We ran r²SCAN, harmonic on Pb3Y2Si3O12 (P63/m) (element: Pb) and found that its 1D u_rms(Pb) at 298 K (r2SCAN) is 0.092 Å.